Simulation summary

fluorinated wurtzite ZnO(10-10), with 11.9 F per nm², ligand transfer F* + B(NMe2)3 → NMe2* + BF(NMe2)2, which hands NMe2 to a top Zn atom (originally bonded to 4 F and 1 O), 1.34 nm² cell
functional: r²SCAN+rVV10
remark: other bonds change too; the product has a lower form; the surface is metastable, as it has a lower form
r(N–Zn) for the newly formed bond, product: 1.94 Å